DFT results

Within r²SCAN, orthorhombic La-Ni-Al compound LaNi$_{4}$Al [Cmmm] is found to have a calculated energy band gap of 0.00 eV. Within evGW@r²SCAN, tetragonal Mg$_{4}$Rb$_{2}$KCsP$_{4}$ [I4mm] ((100) biaxial strain, ε = +1%) is found to have a calculated energy band gap of 2.80 eV. Within HSE, tetragonal barium iridium rhodium phosphide (BaIrRhP$_{2}$) [I$\bar{4}$m2] (remark: without LO-TO splitting) is found to have a highest Γ-point phonon frequency of 430 1/cm. La2TiNbGe2 [P-4m2] (+2% biaxial strain in the (001) plane) was studied in MACE-MPA-0 (machine-learned potential), where its V/N equals 23.6 A^3/atom. B2NP [P-4m2] (+1% biaxial strain in the (001) plane) was studied in PET-OMat-S (machine-learned potential), where its Tr(κ$_{L}$)/3 at 300 K equals 68.45 W/m-K, its basal-plane (⊥ c) lattice thermal conductivity at T = 300 K equals 71.02 W/m-K, its lattice thermal conductivity in the c direction at 300 K equals 63.30 W/m-K and its directionally averaged lattice thermal conductivity at 300 K without isotope scattering equals 71.55 W/m-K. monoclinic Ca$_{2}$Ge$_{2}$TeSe$_{3}$ [Pm] was studied in rev-vdW-DF2, where its E$_{f}$ equals -1.06 eV atom⁻¹. Within rVV10, O1-NiO$_{2}$ [P$\bar{3}$m1] (remark: doubtful: it relaxed to a cell whose proportions differ from the given one's by over 8%) is found to have an E$_{f}$ of -0.87 eV atom⁻¹. Within rVV10, monoclinic Sc$_{2}$Br$_{4}$ICl [Cm] is found to have a calculated energy band gap of 2.29 eV. Within DFT-LDA, cubic In$_{2}$Ba$_{6}$ON [Fm$\bar{3}$m] is found to have a S-wave velocity of the polycrystalline material of 1.790 km s⁻¹ and a θ$_{D}$ from elastic constants of 188.4 K. Within r²SCAN, monoclinic cesium lead zinc sulfide (Cs$_{2}$PbZn$_{2}$S$_{4}$) [C2/m] is found to have an E$_{f}$ of -1.09 eV atom⁻¹. cubic Ti-Cu-Pt-Al compound TiCuPtAl [F$\bar{4}$3m] was studied in r²SCAN, where its frequency of the lowest Γ-point optical mode (negative values denote imaginary frequencies) equals 95.55 1/cm. Within HSE12s, BaSc2Zn2 [Cmmm] is found to have a frequency of the lowest Γ-point optical mode (negative values denote imaginary frequencies) of -45.56 1/cm. Within HSE, tetragonal Au-Pd-Zn compound AuPd$_{2}$Zn [P4/mmm] (remark: doubtful: it relaxed to a cell whose proportions differ from the given one's by over 8%) is found to have a density of states within about 0.2 eV of the Fermi energy of 0.205 states/eV per atom and an average v$_{F}$ of 8.814 10⁵ m/s. Within GGA-PBEsol, Ag3NbSe2Te2 [Cmm2] (remark: doubtful) is found to have a conduction-band effective mass of 1.00 m_0. Within HSE, tetragonal Ti-Pd-Ag compound Ti$_{4}$PdAg$_{3}$ [P4/mmm] is found to have a calculated energy band gap of 0.00 eV. rhombohedral Ba-Pt-Ni compound BaPt$_{2}$Ni [R$\bar{3}$m] (lattice fixed to that of BaIr$_{2}$Ni) was studied in GGA-PBEsol, where its phonon-limited basal-plane resistivity at 300 K equals 12.71 μΩ·cm, its c-axis ρ$_{e}$-ph at 300 K equals 184.5 μΩ·cm, its dimensionless electron–phonon coupling λ$_{el}$-ph equals 0.393 and its electronic MFP λ$_{e}$ (T = 300 K) equals 6.553 nm. orthorhombic RuLaGeSi$_{2}$ [Fmm2] was studied in r²SCAN, where its density of states within about 0.4 eV of the Fermi energy equals 0.363 states/eV per atom. Within rMS-RPBEl, orthorhombic Zn$_{2}$Li$_{2}$RbCsO$_{4}$ [C222] is found to have a conduction-band effective mass of 0.34 m_0. monoclinic Fe-Ru-Rh compound FeRuRh$_{10}$ [C2/m] was studied in PET-OMat-S (machine-learned potential) (remark: not the ground state), where its E$_{f}$ equals -0.01 eV atom⁻¹. cubic Sr-Mg-Zn-Al compound SrMgZnAl [F$\bar{4}$3m] (under 1.5 GPa pressure) was studied in r²SCAN (remark: without LO-TO splitting), where its highest Γ-point phonon frequency equals 230 1/cm. monoclinic Al$_{2}$Ga$_{3}$AsN$_{2}$P$_{2}$ [Cm] was studied in AM05 (remark: doubtful: it includes the strain energy of another functional's geometry), where its E$_{f}$ equals -0.41 eV atom⁻¹. Within HSE, tetragonal HgAu$_{2}$SiTe$_{4}$ [I$\bar{4}$2m] is found to have a V/N of 30.9 A^3/atom. Within HSE, orthorhombic In-Al compound InAl$_{3}$ [Cmmm] is found to have a density of states within about 0.2 eV of the Fermi energy of 0.367 states/eV per atom. Within r²SCAN, tetragonal Rh-Pd-Zn compound Rh$_{2}$PdZn$_{3}$ [P4/mmm] (remark: without LO-TO splitting) is found to have a highest Γ-point phonon frequency of 226 1/cm.